Calculated properties

PBE+D3(BJ) predicts that demicheleite-(Cl) (bismuth sulfochloride) (at 6 GPa) has a calculated smallest direct gap of 1.757 eV. In the lab, BiSCl (SbSI type, Pnma) at ambient pressure shows a band gap of 1.89 eV.
WC gives SnZn3S4 (P4/mmm) a density of states within about 0.2 eV of the Fermi level of 0.167 states/eV per atom.
PBE predicts that CdS₂Zn (R3m, rhombohedral) (-0.8% uniaxial strain along [0001]) has a hole mass (harmonic mean over directions) of 0.350 m_e.
r²SCAN+D3(BJ) predicts that In₂O₆SiZn (I4/m, tetragonal) (remark: doubtful) has a hole mass (harmonic mean over directions) of 1.365 m_e.